With rev-vdW-DF2, we obtain for hexafluorobutadiene adsorbed on Ir(111), with a quarter layer of O in fcc hollows (2×2) (undissociated, 0.98 molecules/nm²) (remark: not checked against measurements; at best metastable, as a reacted form is lower in r2SCAN+rVV10; a bond of the surface opens) an adsorption energy (negative if bound) of -2.36 eV.

With PBEsol ΔSCF on r²SCAN+rVV10 geometries, we obtain for a Hf atom (bonded to 4 Cl, and to 2 O of the surface) of intact adsorbed HfCl4 on bare amorphous InGaZnO4 (coverage 0.86 per nm²) (remark: not checked against measurements; one small patch, and a learned potential made the glass; less sure for a transition metal in a compound) a Hf 4f7/2 binding energy shift relative to Hf bonded to 4 Cl in gas-phase HfCl4 of -1.23 eV.